DFT results

Within DFT-PBEsol, the (110) surface of CrFeNiCu (P4mm) (6.9 Å film) (remark: doubtful) is found to have a net magnetic moment μ of 0.72 μB/atom.
Within DFT (LDA), WGeSi (I4mm) (remark: doubtful: the average over energy may be far from the value at the Fermi level itself, and can even change the other way) is found to have a density of states within about 0.4 eV of the Fermi energy of 0.199 states/eV per atom.
Within vdW-DF-cx, a neutral O interstitial in HfZrMo2Si2 (Pmc21) (24-atom cell, from the pure elements) (remark: doubtful: it includes the strain energy of another functional's geometry) is found to have a ΔE_f of -2.82 eV.
Within optB86b-vdW, a neutral tantalum monovacancy in ZrTaC₂ (R-3m) (28 atoms per supercell, pure elements as reference) (remark: doubtful: it includes the strain energy of another functional's geometry) is found to have a ΔE_f of 6.61 eV.
Within DFT-PBE, the (1 1 1) surface of L12 Fe₃Pt (Pm-3m) (6.5 Å slab) is found to have a density of states within about 0.2 eV of the Fermi energy of 1.266 states/eV per atom, a spin polarisation of the electronic states near the Fermi level of -78.26 % and a maximum local spin moment of 2.951 μ_B.
The (11-20) surface of AgInAsI (R3m) (4.3 Å slab) was studied in DFT (LDA), where its avg. NN distance r_NN equals 2.544 Å, its separation of the film's two opposite outermost atomic planes equals 2.985 Å and its shortest interatomic distance equals 2.462 Å.
Within DFT-PBEsol, PtNi₇ (C2/m) is found to have an E_f of -0.02 eV/atom.
Within DFT-PBEsol, La₃Ac (Pm-3m) is found to have a calculated energy band gap of 0.00 eV.
A 2D form of NiPS₃ was studied in optB86b-vdW (remark: not the ground state), where its calculated energy band gap equals 0.00 eV.
Within DFT-PBEsol, the (0001) surface of C40 NbSi2 (P6422) (6.6 Å film) is found to have a vacuum work function of 4.14 eV. Experiment gives NbSi2 (P6222) a work function of 4.34 eV.
cubic LuH₂ was studied in PW91, where its density of states within about 0.4 eV of the Fermi energy equals 0.195 states/eV per atom.
A neutral oxygen monovacancy (4-fold site) in InAlO₃ (P6₃/mmc) (40-atom supercell) was studied in DFT-PBEsol (remark: doubtful: the result may have an error that comes from the set-up or the analysis), where its average outward breathing displacement of the defect's nearest neighbours equals 0.175 Å.
A 2D form of ordered WS₁.₅Se₀.₅ (C2/m) (N = 2 layers) was studied in PBE0@PBE, where its electron affinity χ equals 3.53 eV.
ordered In₀.₄Ga₀.₄Al₀.₂P (Imm2) was studied in DFT (LDA), where its calculated E_g (direct) equals 1.136 eV.
In₆AlAs₄Sb₃ (Imm2) was studied in DFT (LDA), where its E_f equals -0.15 eV/atom.
Within PET-OMAD-S (machine-learned potential), In2AlGaSb4 (Pm) is found to have an E_f of -0.08 eV/atom.
Within DFT-PBEsol, oxygen-site phosphorus in Sc₂BiO₄Cl (P4/mmm) (x_P = 25%) is found to have an average distance from the dopant site to its 2 nearest neighbors of 2.713 Å and a lattice volume change on a per-atom basis of 2.572 %.
Within DFT-PBE, the (11-20) surface of NaRuO₂ (R-3m) (4.7 Å slab) is found to have a γ_surf of 1.22 J/m^2.
A neutral arsenic monovacancy (site 3 of 5) in In₅GaPAs₅ (P3m1) (36-atom supercell) was studied in DFT (r2SCAN) (remark: doubtful: the moment doesn't fit the electron count, so bands are partly filled on this k-mesh), where its calculated E_LUMO − E_HOMO equals 0.000 eV.
Within DFT-PBEsol, the (1 1 0) surface of HfTi₂N₃ (I4/mmm) (6.5 Å slab) is found to have a γ_surf of 1.52 J/m^2.
Within DFT-PBEsol, the (0 1 0) surface of Ta₂WMo₂ (Fmmm) (4.6 Å slab) is found to have a γ_surf of 2.98 J/m^2.
The (10-10) surface of InN (12.3 Å slab) was studied in vdW-DF-C09, where its IP equals 5.12 eV.
B2NP (R3m) was studied in DFT-PBE, where its lattice parameter a equals 2.914 Å, its c lattice constant equals 14.47 Å, its ρ_calc equals 3.118 g/cm3, its avg. NN distance r_NN equals 1.694 Å and its shortest interatomic distance equals 1.584 Å.
Within WC, neutral lead on the selenium site (site 2 of 3) in ordered PbSe₀.₅Te₀.₅ (P1) (24-atom supercell) (remark: doubtful: the moment doesn't fit the electron count, so bands are partly filled on this k-mesh) is found to have a total spin magnetic moment of the cell of 0.764 μ_B and a maximum local spin moment of 0.078 μ_B.
Within DFT-PBEsol, the (11-20) surface of KScSTe (R3m) (6.1 Å slab) is found to have a calculated E_g (direct) of 1.085 eV.
Oxygen-site nitrogen (site 5 of 5) in NaH₃SO₅ (Cc) (x_N = 5%) was studied in DFT-PBEsol, where its lattice parameter a equals 7.771 Å, its lattice parameter b equals 7.876 Å, its c lattice constant equals 7.854 Å, its average distance from the dopant site to its 2 nearest neighbors equals 1.047 Å and its lattice volume change on a per-atom basis equals 0.529 %.
Within DFT (LDA), a neutral selenium monovacancy in SnZnSeTe (R3m) (28 atoms per supercell, pure elements as reference) (remark: doubtful: it includes the strain energy of another functional's geometry) is found to have a ΔE_f of 2.29 eV.
Within DFT (r2SCAN), a neutral tellurium monovacancy (next to 3 Ge and 3 Sb) in a sheet of GeSb₂SeTe₃ (28-atom supercell) (remark: doubtful) is found to have an electron affinity χ of 5.50 eV.
Sb substituting for Sn in SnMgO2 (P21/m) (1 in 8) was studied in DFT-PBEsol (remark: doubtful: the moment doesn't fit the electron count, so bands are partly filled on this k-mesh), where its total spin magnetic moment of the cell equals 0.555 μ_B and its maximum local spin moment equals 0.024 μ_B.
Within DFT-PBE, ordered ZnSi₀.₅Ge₀.₅P₂ (I-4) is found to have a longitudinal wave velocity of the polycrystalline aggregate of 6.305 km/s, a speed of sound (shear waves, polycrystal) of 3.717 km/s and a Debye temperature Θ_D from the average sound velocity of 452.4 K.
Within SevenNet-0 (machine-learned potential), the (0 0 1) surface of Hf₃C₂N (Immm) (9.7 Å slab) is found to have a γ_surf of 3.21 J/m^2.
The (11-20) surface of LiNbO2 (P63/mmc) (7.2 Å film) was studied in SevenNet-l3i5 (machine-learned potential), where its γ_surf equals 1.92 J/m^2.